First-principles data

hexagonal HfMoN₂ (P6̄m2), uniaxial [11̄00] strain of +1.6% by LDA -> mean density of states in a window of roughly ±0.2 eV centred on EF 0.443 states/eV per atom
rhombohedral B₂NP (R3m), biaxially strained by +0.75% in the (0001) plane by HSE06@PBE -> calculated smallest valence-to-conduction band gap at the same k-point 2.262 eV
trigonal ordered AlP₀.₅As₀.₅ (P3m1), uniaxial [0001] strain of +1% by PBE -> calculated smallest valence-to-conduction band gap at the same k-point 2.216 eV
β-Si3N4 (P63/m), +0.75% uniaxial strain along [0001] by non-SCC DFTB (tight binding) -> strain energy per atom 0.979 meV per atom, uniaxial stress (tension positive) 3.945 GPa
orthorhombic VW (Cmmm) by PBEsol -> volume per atom 14.5 Å³ per atom
orthorhombic Co₂PtAl (Pmmm) by PBE -> magnetic moment per atom 0.61 Bohr magnetons per atom
GeSb₂STe₃, 2D sheet by PBEsol -> formation enthalpy -0.13 eV per atom
monoclinic Zn₂AsBr (P2) by HSE06@PBE -> calculated E_gap 1.19 eV
monoclinic HfVO₄ (Pc), biaxially strained by -2% in the (001) plane by r2SCAN -> magnetic moment per atom 0.17 Bohr magnetons per atom
anatase HfO2 (I41/amd) by optB88-vdW -> total-energy difference E − E_Pca21 44.26 meV per atom
trigonal Ga₆N₅P (P3m1) by r2SCAN -> mean density of states in a window of roughly ±0.4 eV centred on EF 0.036 states/eV per atom
RuNiAg2 (R3m), on the lattice of RuNiCu2 by PBE -> average nearest-neighbour interatomic distance 2.482 Å, average Ag-site bond length (12 nearest neighbors) 2.634 Å
tetragonal AuGaGeSe₄ (I4̄) by mBJ -> me* 0.17 m₀
tetragonal platinum dialuminide (I4/mmm), biaxially strained by -3% in the (001) plane by PET-OMat-S (machine-learned potential) (remark: without LO-TO splitting) -> highest phonon wavenumber at q = 0 (without LO–TO splitting) 419 1/cm
orthorhombic NaLaZr₂O₆ (Pmma), ordered, space group Pmma, 67% unlike pairs by SevenNet-0+D3(BJ) (machine-learned potential) -> maximum phonon frequency at Γ (simulation cell) 772.1 1/cm, energy relative to the Imm2 ordering -5.338 meV per atom
hexagonal HfSiC₂ (P6₃mc) by PBEsol -> volume per atom 13.0 Å³ per atom
SnPt2S6 (P-3m1) by PET-OMat-S+D3(BJ) (machine-learned potential) -> C44 24.20 GPa, Poisson's ratio (Voigt–Reuss–Hill average) 0.220
Eu4PrB3O10 (Cm) by PBE+U -> volume per atom 14.8 Å³ per atom
27R-carborundum, biaxially strained by +1.2% in the (0001) plane by PBEsol -> ε⊥ (normal to the (0001) plane) -0.245 %
RuCo2Si6 (Immm), at 2.5 GPa by PBEsol -> volume per atom 13.1 Å³ per atom
tetragonal Ti₅Co₁₁ (P4mm), biaxially strained by +0.8% in the (100) plane by PET-OMat-S (machine-learned potential) -> volume per atom 12.0 Å³ per atom
MoZrN2 (P-6m2) by PET-OMAD-S (machine-learned potential) -> compression modulus 277 GPa
orthorhombic HfZr₂TiO₈ (C222), biaxially strained by +3% in the (001) plane by LAK (remark: doubtful) -> hole eff. mass (directional harmonic avg.) 3.203 m₀
cubic HfSc₃N₄ (Pm3̄m), uniaxial [001] strain of +3% by PBE -> mass density 6.556 g/cm3, average nearest-neighbour interatomic distance 2.243 Å, d_min(Hf–first shell) 2.243 Å, first-shell Hf bond distance (max.) 2.324 Å, strain averaged over the two transverse directions -0.567 %